Computed values

Calculations on interstitial B at the metastable form of the Σ5 (310)[001] symmetric tilt grain boundary in θ-CuAl2 (most energetically favourable interstice, solute density of one atom per 0.91 nm²) with r²SCAN (remark: not checked against measurements) yield an interstitial segregation energy with respect to bulk CuAl2 (negative if segregation is exothermic) of -0.77 eV.
Calculations on interstitial C at the coincidence interface of Al-terminated θ-CuAl2(001) with O-terminated α-quartz SiO2(0001) (most stable interstitial site, 1.08 nm² per solute atom, 3:5 coincidence of surface unit cells, 15° in-plane rotation, strain in SiO2 of 3.5% and -0.4%) with r²SCAN (remark: not checked against measurements; an idealized interface, with no sites tried inside the SiO2; the partner has distorted) yield an interstitial segregation energy with respect to bulk CuAl2 (negative if segregation is exothermic) of -1.06 eV.